## CrTiCN [Cm], +2.4% biaxial strain in the (001) plane
LDA results
DOS near EF (about ±0.4 eV): 0.511 states/eV per atom
largest single-site spin moment (m_max): 1.601 Bohr magnetons

## L11 PtCu [R-3m], -0.5% biaxial strain in the (0001) plane
r2SCAN results
calculated Eg: 0.0 eV